Calculated properties

Formula & Space group & Theory & Atomic volume [A^3/atom] \\
\hline
cubic MnAu$_7$ & Fm$\bar{3}$m, #225 & r2SCAN meta-GGA & 17.4 \\
KFePtO4 & Pmc21 & r²SCAN+U & 11.7 \\
KNiO2 & I-42d & r²SCAN+U & 14.8 \\
monoclinic Ba$_3$Al$_6$Ge$_2$O$_{16}$ & C2, #5 & r2SCAN meta-GGA & 15.5 \\